Calculated properties

According to LAK on r²SCAN geometries, a Zn atom (bonded to 4 O; 3.50 Å from the defect) at an O vacancy with one H 2.5 Å away (charge -1; as H on metal; the missing O was bonded to 2 In and 2 Zn; the metals nearest to the vacant site are In at 1.6 Å, In at 1.9 Å, In at 2.5 Å, Zn at 2.5 Å and Zn at 2.8 Å) in amorphous oxide with a metal composition of In:Ga:Zn = 5:1:6 (remark: such values missed their lab check; a learned potential made the glass; it may ionize in a larger cell; metals trap two of the electrons, and in HSE06 such forms are almost never as stable as charge +1; includes a lasting rearrangement of the glass; the sign means little, as η is near 1) has a ⁶⁷Zn quadrupole coupling C_Q (eQV_zz/h) of 10.7 MHz.
According to RPBE//rev-vdW-DF2, the reaction Ir(cod)* → Ir(cyclo[CCH2CH2CHCHCH2CH2CH])* + H* on Ir(100) (cod: 1,5-cyclooctadiene) has a barrier height from the adsorbed reactant to the transition state of 0.92 eV.
According to r2SCAN, a free-standing (010) slab, 1.24 nm thick, of TiSi2 in Fddd, #70 (with a the shortest axis and c the longest, 18 atomic layers, both faces Si-terminated and cut 0.72 Å above the next Ti layer, with 4.9 O atoms/nm² adsorbed in an ordered layer on the top face) (remark: not checked against measurements) has an E_ads per O atom (vs. ½ O2, negative = exothermic, ZPE excluded) of -4.13 eV.
According to HSE06 on r²SCAN geometries, an O atom (bonded to 2 Ga and 1 Zn; to 2 Ga without the defect; 2.87 Å from the defect) at an O vacancy with one H 4.8 Å away (charge -1; as H on metal; the missing O was bonded to 1 In and 2 Zn; the metals nearest to the vacant site are In at 1.4 Å, Zn at 2.0 Å, Zn at 2.5 Å, Zn at 3.1 Å and Zn at 3.3 Å) in amorphous oxide with a metal composition of In:Ga:Zn = 1:1:2 (remark: such values missed their lab check; a learned potential made the glass; metals trap two of the electrons, and in HSE06 such forms are almost never as stable as charge +1) has a C_Q(¹⁷O) of 5.20 MHz.
According to HSE06 ΔSCF on r²SCAN geometries, Al on Sc's site next to F on O's site in cubic Sc2O3 in Ia-3 (charge +1, on the Sc site with 6 O at 2.12 Å, atom: F with 3 Sc at 2.16 to 2.27 Å, 1 Al at 2.29 Å and 5 O at 2.60 to 2.75 Å, part of the defect) (remark: such values missed their lab check, which had only other elements) has a ΔEB(F 1s) relative to F_O (q = +1) of -0.36 eV.
At the HSE06 on r²SCAN geometries level, an O atom (bonded to 1 In and 2 Ga; 3.00 Å from the defect) at an O vacancy (charge 0; the missing O was bonded to 1 In and 2 Ga; nearest metals Ga at 1.5 Å, Ga at 1.6 Å, In at 2.3 Å, Zn at 2.9 Å and Zn at 2.9 Å) in amorphous oxide with a metal composition of In:Ga:Zn = 1:2:1 (remark: such values missed their lab check; a learned potential made the glass) shows a C_Q(¹⁷O) of 5.69 MHz.
At the r2SCAN level, the recoil ejection of SiF from the surface of slab of Si(100)-(2×1) with the dimer atoms capped by one OH each along one side of the row and one H each along the other, and 0.8 OH per nm² subsequently exchanged for F (kick along the outward normal to the group SiF as a whole, which has 3 Si-Si bonds to the surface and whose Si lies 2.11 Å below the highest atom, 1.18 nm² cell at 0 K) (remark: Bader's method divides the host's own bonds unreliably) shows a Bader charge on the kicked Si atom before the kick of 0.81 e and an average net atomic charge (Bader) per Si atom bonded to it before the recoil is applied of 0.19 e.
According to rev-vdW-DF2, the reaction 3 Hf(N(CH3)2)4(g) + 5 (CH3)2NNH2(g) → Hf3N4(s) + 17 CH3NCH2(g) + 12 H2(g) + NH3(g) (remark: this method missed its lab check, putting depositions too far uphill) has a ΔEel for the reaction of 10.03 eV, a ΔrG at 200 °C, pi = 1 bar for every gas of -8.09 eV, a ΔrG at 300 °C, pi = 1 bar for every gas of -11.09 eV and a ΔrG at 400 °C, pi = 1 bar for every gas of -14.12 eV.
According to RPBE on r²SCAN geometries, diffusion of interstitial Zn in TiB2 in P6/mmm, #191 (remark: not checked against measurements; may not be converged with the cell's size) has a solution energy at the highest saddle point, relative to bulk Zn of 10.62 eV.
According to r²SCAN+rVV10//rev-vdW-DF2, the surface reaction HCOOH_ads → HCOO_ads + H_ads on Ru(10-15) with 8.9 × 10¹⁴ cm⁻² of preadsorbed CO (1.35 nm² cell) (remark: the same calculation in rev-vdW-DF2 missed its lab check on clean surfaces' barriers; the search may have missed a lower arrangement of the layer; any barrier to entering the layer is left out) has a transition-state energy referenced to the vapor-phase reactant of -0.67 eV.
According to r²SCAN+rVV10, the reaction Ge-Se + HF → Ge-F + H-Se of one molecule with one Ge-Se bond in a-GeSe2 (at one 2.44 Å bond picked for a low transition state, with the attacked Ge bonded to 2 Se, and the leaving Se to 2 Ge at an angle of 94° to the bond, at the transition state) (remark: a learned potential made the glass; the attacked bond doesn't fully break) has a net atomic charge on the attacked Ge (Bader) of 0.93 e, a Bader charge q(Se) of the leaving atom of -0.41 e, a Bader charge of the fluorine from the molecule of -0.73 e and a QTAIM charge of the transferred H atom of 0.34 e.
According to LC-ωPBE-D3(BJ)/SMD//B3LYP-D4, the aqueous oxidation of the Si-H bond of Si(CH3)3-H (a cluster model of hydrogen-rich SiC or SiCO) by peracetic acid (3 further explicit waters, etchant at 1 mol/L, one-step oxidation) (remark: this method missed its lab check) has a free energy of the pre-reaction complex with respect to the isolated reactants at 25 °C of 21.2 kJ/mol, a free energy of activation relative to isolated reactants at 25 °C for silicon–oxygen and hydrogen–oxygen bond formation with silicon–hydrogen and oxygen–oxygen bond cleavage and transfer of 2 H of 146.7 kJ/mol and a Gibbs energy ΔG of the post-reactive complex relative to the reactants at infinite separation (25 °C) of -425.6 kJ/mol.
According to r²SCAN ΔSCF on r²SCAN+rVV10 geometries, a surface Hf atom (bonded to 3 O and 3 F, and to O of the adsorbate; 2.7 Å below the adsorbate-free surface's top heavy atom) beside intact adsorbed acetic acid on amorphous HfO2 with a surface fluorine density of 6.7 nm⁻² (coverage 0.84 per nm²) (remark: its lab check passed, but had no case like this; one small patch, and a learned potential made the glass; the surface is metastable, as it has a lower form; at best metastable, as a reacted form is lower; a bond of the surface opens; less sure for a transition metal in a compound) has a Hf 4f7/2 binding energy shift relative to the substrate peak of 0.68 eV, an initial-state term of ΔEB(Hf 4f7/2) relative to the substrate line of 0.47 eV and a ΔBE_final(Hf 4f7/2) vs. substrate peak of 0.21 eV.
According to DD-PBE0 on HSE06 geometries, the (V_O–Hf_Ge) defect complex in quartz-type GeO2 (charge +1, spin 1/2, about C1 symmetry, nucleus: Ge with 3 O at 1.77 to 1.78 Å, with the most spin) (remark: this charge is never the stable one; the isotropic part lacks core polarization) has an a_iso(⁷³Ge) of -665 MHz and a uniaxial part (A∥ − A_iso)/2 of the Ge-73 hyperfine tensor of -23.0 MHz.
According to LDA, Ho-substituted polar orthorhombic ZrO2 with Ho on 12.5% of cation sites and 3.12% of the O sites vacant to compensate it (stress-free, one quasi-random Zr28Ho4O62 cell) (remark: not checked against measurements; a more distorted form of the stress-free polar phase is lower) has an a of 5.222 Å, a b lattice parameter of 5.054 Å and a unit-cell dimension along the c axis of 5.100 Å.
According to HSE06-D3(BJ)//r²SCAN+rVV10, the reaction Y-O-H* + ZrCl4 → Y-O-ZrCl3* + HCl (next cycle's ligand exchange; following O-H* + YCp3 → O-Y(C5H5)2* + CpH and then O-Y(C5H5)2* + H2O → O-Y(C5H5)(OH)* + CpH and then O-Y(C5H5)(OH)* + H2O → O-Y(OH)2* + CpH; the grafted Y is bonded to three O and one OH of the surface) on α-cristobalite SiO2(101) with a single-silanol density of 4.9 nm⁻² (1.63 nm² cell) (remark: a surface group had already gained or lost an atom, unlike in the equation; the starting fragment isn't quite the equation's) has a computed gap between the highest occupied and lowest unoccupied levels of the unreacted thin slab (surface states included) of 6.60 eV, a slab HOMO energy vs. vacuum before reaction of -7.75 eV, a slab LUMO energy relative to vacuum before the reaction step of -1.15 eV, a computed thin-slab Eg at the TS including surface states of 4.33 eV, a computed final-state band gap Eg of the thin slab (with surface states, without any gas-phase product) of 5.87 eV and a slab HOMO energy vs. vacuum after reaction (any gas-phase product removed) of -8.33 eV.